Simulation summary

With r²SCAN+rVV10, we obtain for the band of the rock of CH3 bonded to Ru and Si (mixed with the rock of CH3 bonded to Si; the 3rd highest in wavenumber of 3 such; 3 modes per cell) at the reacting site after the step SiHMe3 → SiMe3* + H* on bare Ru(0001) surface (simulation cell of 1.0 nm²) (remark: such values missed their lab check in r2SCAN+rVV10; the product may have lower forms) a harmonic freq. (intensity-weighted avg.) of 711 cm⁻¹ and a harmonic freq. (deuterated, H → D) of 521 cm⁻¹.
With HSE06 ΔSCF on r²SCAN+rVV10 geometries, we obtain for an O atom (bonded to N, and to Si of the surface) of intact adsorbed N2O on bare β-Si₃N₄ (0001) surface (surface concentration Γ = 0.67 nm⁻²) (remark: not checked against measurements; the surface is metastable, as it has a lower form; less sure, as electrons probably drifted into a level that the hole pulls down) an O 1s binding energy shift relative to O bonded to N in gas-phase N₂O of -2.91 eV.
With DFT-r2SCAN, we obtain for an O atom (bonded to 2 In and 1 Ga; 2.93 Å from the defect) at an O vacancy with one H 2.1 Å away (charge -1; as H on metal; the missing O was bonded to 2 Ga and 1 Zn; the metals nearest to the vacant site are Ga at 1.4 Å, Ga at 1.4 Å, Zn at 1.9 Å, Ga at 3.8 Å and In at 3.8 Å) in amorphous InGaZnO₄ with a low mass density of 5.24 g cm⁻³ (remark: not checked against measurements; a learned potential made the glass; metals trap two of the electrons, and in HSE06 such forms are almost never as stable as charge +1; without the cell's charged background, about 0.2 eV higher per unit of positive charge; with the core hole its sign may differ) an O 1s XPS binding energy shift (initial-state approximation) referenced to the mean of all O sites in the defect-free film of -0.30 eV and an initial-state ΔBE(O 1s) vs. the same atom without the defect of -0.12 eV.
With HSE06 on r²SCAN geometries, we obtain for the metal atom (of those within 4 Å) whose 1s level changes most at an O vacancy (charge +2) in amorphous In-Ga-O with In:Ga = 1:2 (remark: such values missed their lab check; a learned potential made the glass; some sites include a lasting rearrangement of the glass) a mean absolute ⁷¹Ga NQCC (C_Q) across 21 sites where that atom is Ga of 29.5 MHz, a ⁷¹Ga QCC magnitude (C_Q), min. of 21 sites where the metal is Ga of 11.5 MHz, an absolute ⁷¹Ga C_Q (highest of 21 sites where that metal is Ga) of 66.8 MHz, a 1σ dispersion of the absolute quadrupole coupling constant C_Q of gallium-71 over 21 sites occupied by gallium of 16.4 MHz, a mean ⁷¹Ga NQCC magnitude C_Q, averaged over the 3 sites bonded to 3 O of 64.9 MHz and a mean ⁷¹Ga NQCC magnitude C_Q, averaged over the 16 sites bonded to 4 O of 24.4 MHz.
With DFT-r2SCAN, we obtain for Ta_i in amorphous ZrB₂ (initially placed in the largest voids and relaxed, averaged over sites) (remark: a learned potential made the glass) a QB(Ta), relaxed site of 0.72 e, a Bader volume of Ta at its equilibrium site of 15.9 Å^3, an atomic magnetic moment of Ta at a local energy minimum of 0 μ_B and a minimum interatomic distance to Ta at its resting site of 2.22 Å.
Calculations on the reaction O-Si(OEt)3* → O-SiH(OEt)2* + MeCH=O (β-hydride elimination; following O-H* + Si(OEt)4 → O-Si(OEt)3* + EtOH; the grafted Si is bonded to one O of the surface) on α-cristobalite SiO2(101) with 4.9 single silanols per nm² (1.63 nm² cell) with RPBE//r²SCAN+rVV10 (remark: not checked against measurements) yield a forward reaction barrier, Ea,fwd of 3.00 eV and a ΔE‡_rev (adsorbed products) of 1.36 eV.
Calculations on the V(Ga)–Te(As) pair in ZB GaAs (charge -1, spin 1/2, about Cs symmetry, nucleus: Ga with 4 As at 2.45 to 2.47 Å, 2.45 Å from the atom with the most spin) with DD-PBE0 on HSE06 geometries (remark: sensitive to the k-mesh; the isotropic part lacks core polarization) yield a ⁶⁹Ga isotropic hyperfine coupling of -32.7 MHz and a ⁶⁹Ga anisotropic hyperfine parameter b (A∥ = a + 2b) of 2.41 MHz.
Calculations on Zr (space group P63/mmc) (in tension along [2-1-10], other stresses relaxed) with DFT-r2SCAN yield a true tensile stress σ at ε = 6.2% of 3.91 GPa and a true tensile stress σ at ε = 7.5% of 3.49 GPa.
Calculations on a freestanding (111)-oriented monoclinic HfO₂ (P21/c) thin film with a thickness of 6 cation layers (without passivation, 1 Ti_Hf per 49 Å² cell, dopants in the slab's central layers) with r²SCAN on r²SCAN+rVV10 geometries (remark: not checked against measurements) yield a dopant solution energy (rutile TiO₂ consumed, monoclinic HfO₂ formed) of 0.296 eV per Ti and an absolute difference in vacuum-level step between the doped and undoped films of 0.20 eV.
Calculations on the Cuᵢ–Ca(Hf) pair in m-HfO₂ (charge 0, spin 1/2, about C1 symmetry, nucleus: O with 1 Cu at 1.93 Å and 3 Hf at 2.14 to 2.21 Å, 1.93 Å from the atom with the most spin) with r²SCAN on HSE06 geometries yield a ¹⁷O quadrupolar coupling constant CQ of -3.17 MHz and a Voronoi spin population of the atom of 0.098 electrons.
With HSE06 on r²SCAN geometries, we obtain for an O atom (bonded to 2 In and 1 Ga; 2.61 Å from the defect) at an O vacancy with one H 2.6 Å away (charge -1; as H on metal; the missing O was bonded to 1 In, 1 Ga and 2 Zn; the metals nearest to the vacant site are Ga at 1.6 Å, In at 1.7 Å, Zn at 2.2 Å, Zn at 2.3 Å and Zn at 3.6 Å) in amorphous In-Ga-Zn-O (In:Ga:Zn = 2:1:1) (remark: such values missed their lab check; a learned potential made the glass; metals trap two of the electrons, and in HSE06 such forms are almost never as stable as charge +1) an oxygen-17 quadrupolar coupling C_Q of 2.92 MHz.
With DFT-PBEsol, we obtain for Cr randomly substituted for Mo in Mo (space group Im3̄m, cubic) (25.0 defects per 100 lattice sites, initialized ferromagnetically) (remark: from only two cells) a mean absolute local magnetic moment of 0.00 μ_B and a maximum absolute atomic magnetic moment of 0.03 μ_B.